Calculated properties

r2SCAN+D3(BJ) run on ringwoodite (Mg₂SiO₄) finished: mean electronic dielectric constant ε_∞ = 2.898, direction-averaged n(0) = 1.702, birefringence n_∥ − n_⊥ relative to the optic axis = 0.000 [observed: Mg2SiO4 (forsterite): refractive index = 1.67 (at 589 nm, single value for birefringent crystal); Mg2SiO4 (forsterite, Pnma): size of the birefringence = 0.035 (at 589 nm, gamma minus alpha)]
r2SCANh run on AlGa₃PAs₃ (P3m1, no. 156) finished: atomic volume = 22 Å3/atom
DFT (LDA) run on AlIn₂P₃ (P3̄m1, no. 164) finished: density of states within about 0.2 eV of the Fermi energy = 0.498 states/eV per atom
DFT-PBEsol run on Al₅In₂N₄As₃ (R3m, no. 160) finished: density of states within about 0.4 eV of the Fermi energy = 0.246 states/eV per atom
DFT (r2SCAN) run on SbAlO₂S (P4mm, no. 99) finished: electron effective mass = 0.39 m0
DFT (r2SCAN) run on Ca₆La₃SrBa₂ (I4mm, no. 107), ε_biax = +3% in the (110) plane, all other strains zero finished: wavenumber of the lowest-lying optical phonon at the Brillouin zone centre (negative if imaginary) = 40.81 cm-1
DFT (r2SCAN) run on Ag₃PS₄ (Pmn2₁, no. 31), under biaxial strain of +0.5% in the (001) plane finished: wavenumber of the lowest-lying optical phonon at the Brillouin zone centre (negative if imaginary) = 23.16 cm-1
LDA (VWN) run on AuPtIrMn (Pmmm, no. 47) finished: net magnetization = 0.0 μ_B/atom
PET-OMat-S (machine-learned potential) run on ZnNiLaGe (R3m, no. 160) finished: bulk elastic modulus = 79 GPa
DFT (r2SCAN) run on ZnHfF6 (R-3) (remark: doubtful) finished: hole effective mass m_h* harmonically averaged over directions = 1.761 m0
optPBE-vdW run on La₂Mg₃Sr (P4/mmm, no. 123) finished: product of resistivity and electron mean free path along the c direction = 24.59 10⁻¹⁶ Ω m²
DFT (LDA) run on Co₂SrAs₂ (I4/mmm, no. 139) (remark: doubtful: it includes the strain energy of another functional's geometry) finished: heat of formation = -0.6 eV per atom